Simulation summary

We ran rev-vdW-DF2 on HCO/Rh(211) with 1.7 acac nm⁻² preadsorbed (1.78 nm² cell, acac: acetylacetonate) and found that its d(C_ads–Rh_surf), shortest is 1.91 Å, its d(O_ads–Rh_surf), shortest is 2.14 Å, its C–H bond length in the adsorbate is 1.12 Å and its C–O bond length in the adsorbate is 1.25 Å.
We ran r2SCAN+rVV10 on HNMe2 adsorbed on α-quartz SiO2(0001) with 9.7 F per nm² (coverage 0.70 per nm², intact) and found that its E$_{def}$(surface) is 1.36 eV, its adsorbate preparation energy is 0.06 eV, its adsorbate-slab interaction energy, excluding deformation energies is -2.36 eV and its change in nonlocal dispersion energy on adsorption is -0.27 eV.
We ran a mean-field microkinetic model on r2SCAN+rVV10//rev-vdW-DF2 (worse than guessing on published processes) on thermal ALD of Cu on Cu(111) using Cu(acac)2 and CH$_3$CH(CH$_3$)OH (doses: 10 Pa for 2 s then 100 Pa for 10 s, with 5 s purges, acac: acetylacetonate) (remark: this model missed its lab check; the precursor already loosens a ligand as it lands; the model has no sink for the precursor's carbon, so any that stays limits growth; no growth of Cu, with solid C favoured; that may be false, as this functional puts deposition too far uphill; a gap in growth may be false, as a full layer can jam in the model) and found that its net Cu growth per cycle at 400 °C is 0.00 atoms/nm².
When the V$_{Se}$–V$_{Zn}$ center in ZnSe (charge 0, atom: Se with 3 Zn at 2.38 to 2.40 Å, 2.3 Å from the defect) is calculated with r²SCAN, the ground-state q$_{Bader}$(Se) is -0.74 e and the defect-induced change in the Bader charge on selenium is 0.06 e.